antifluorite potassium sulphide; HSE06@PBE; calculated band gap: 3.36 eV
Nb2TaC2 (C2/m); HSE06 hybrid DFT; calculated band gap: 0.00 eV
KCaScF6 (P-6); HSE06 hybrid DFT; calculated direct band gap: 8.547 eV; Voigt–Reuss–Hill shear modulus: 36.75 GPa; VRH Young's modulus: 96.22 GPa; Hill-averaged Poisson ratio: 0.309; speed of sound (longitudinal, polycrystalline): 6.127 km s⁻¹; transverse elastic wave velocity in the polycrystal: 3.221 km s⁻¹
Mg2PSb3 (Cmc2_1); r2SCAN meta-GGA; ΔH_f: -0.10 eV per atom
delafossite PdCoO2 (R-3m); DFT-LDA; near-Fermi-level density of states (DOS, window half-width ≈ 0.2 eV): 0.155 states/eV per atom; mean Fermi speed: 5.478 10⁵ m/s
ZrScSi2Sb2 (P4mm); r2SCAN meta-GGA; min. optical phonon freq. at Γ (imag. as negative): 96.32 cm-1
AgScMg2 (F-43m); MACE-MPA-0 (machine-learned potential); min. optical phonon freq. at Γ (imag. as negative): 100.4 cm-1
Ru2Gd (Fd-3m); DFT (PBEsol) (remark: not the ground state); near-Fermi-level density of states (DOS, window half-width ≈ 0.2 eV): 1.254 states/eV per atom; largest local magnetic moment (spin contribution): 6.985 μB